First-principles data

constrained RPA (on r2SCAN's bands without spin) predicts that Li2RuVO6 in Pc, No. 7 (bands: r2scan) has a repulsion U in the frontier d bands by constrained RPA of 1.8 eV, a Hund's coupling J in the frontier d bands by constrained RPA of 0.20 eV, a ratio U/W of the frontier d bands by constrained RPA of 0.78 and a ratio of the cost of moving an electron between two ions to its orbitals' spread by hopping of 1.04.
constrained RPA (on r2SCAN's bands without spin) gives VO2(M1) in P21/c, No. 14 (bands: r2scan) a repulsion U in the frontier d bands by constrained RPA of 3.1 eV, a Hund's coupling J in the frontier d bands by constrained RPA of 0.43 eV, a ratio U/W of the frontier d bands by constrained RPA of 1.17 and a ratio of the cost of moving an electron between two ions to its orbitals' spread by hopping of 1.37.
constrained RPA (on r2SCAN's bands without spin) predicts that Fe3(PO4)(OH)6·3H2O in R3m, No. 160 (bands: r2scan) has a repulsion U in the frontier d bands by constrained RPA of 5.0 eV, a Hund's coupling J in the frontier d bands by constrained RPA of 0.50 eV, a ratio U/W of the frontier d bands by constrained RPA of 1.15 and a ratio of the cost of moving an electron between two ions to its orbitals' spread by hopping of 3.45.
constrained RPA (on r2SCAN's bands without spin) gives Ca4VO5 in R-3m, No. 166 (bands: r2scan) a repulsion U in the frontier d bands by constrained RPA of 3.9 eV, a Hund's coupling J in the frontier d bands by constrained RPA of 0.43 eV, a ratio U/W of the frontier d bands by constrained RPA of 2.69 and a ratio of the cost of moving an electron between two ions to its orbitals' spread by hopping of 2.81.
constrained RPA (on r2SCAN's bands without spin) predicts that Li2RuTaO6 in Pc, No. 7 (bands: r2scan) has a repulsion U in the frontier d bands by constrained RPA of 2.0 eV, a Hund's coupling J in the frontier d bands by constrained RPA of 0.22 eV, a ratio U/W of the frontier d bands by constrained RPA of 0.88 and a ratio of the cost of moving an electron between two ions to its orbitals' spread by hopping of 1.22.